[r2SCAN+rVV10] monoclinic AlAgBa2S4 [P2_1/c], at a temperature of 300 K: cubic forces at classical thermal displacements percent of harmonic = 20, four phonon percent of heat carrying phonons scattering = 19, tunnelling percent of conductivity = 24